First-principles data

* the reaction SiH2OC(CH3)(CHC(CH3)(O))* → SiHOC(CH3)(CHC(CH3)(O))* + H* on Mo(321): optB88-vdW//rev-vdW-DF2 (remark: not checked against measurements) energy of reaction with all species adsorbed separately -0.49 eV